Calculated properties

We ran r2SCAN + T-matrix and Boltzmann transport on manganese substituting for magnesium in magnesium oxide MgO (neutral, 5 unpaired electrons) (remark: this method missed its lab check; leaves out scattering by the defect's spin or reorientation) and found that its n$_{defect}$ for a 10% reduction in κ$_{L}$ at room temperature is 5.5e+19 per cm³.
When Cl on O's site in amorphous In-Ga-Zn oxide (In:Ga:Zn = 4:1:1) (charge -1, as a chloride ion, with two electrons trapped near it, with Cl bonded to In at 2.67 Å, In at 2.70 Å, In at 2.92 Å, In at 2.95 Å) is calculated with r2SCAN meta-GGA (remark: a learned potential made the glass; the ion has left its site, so it's more like an interstitial near a neutral vacancy), the harmonic wavenumber of the highest localised defect vibration (host immobilised) is 208 cm^-1 and the Bader effective charge of that Cl is -0.68 e.
When a Zn atom (bonded to 4 O; 3.39 Å from the defect) at an O vacancy (charge 0; the missing O was bonded to 1 Ga and 3 Zn; nearest metals Zn at 1.5 Å, Ga at 1.5 Å, Zn at 2.0 Å, Zn at 2.3 Å and Zn at 3.4 Å) in amorphous multicomponent oxide with In, Ga and Zn cations in a mole ratio of 1:3:6 is calculated with LAK on r2SCAN geometries (remark: such values missed their lab check; a learned potential made the glass), the ⁶⁷Zn NQCC (C_Q) is 37.8 MHz.
When (111) cleavage with Nb replacing Al atoms at the fracture plane in cubic Al in Fm$\bar{3}$m, #225 (3.63 Nb per nm² or 1 per 4 primitive cells of the plane, neutral cell, cut between atomic planes 2.30 Å apart) is calculated with RPBE on rescaled r2SCAN geometries (remark: not checked against measurements), the ideal work of separation to form two relaxed surfaces is 1.72 J/m2.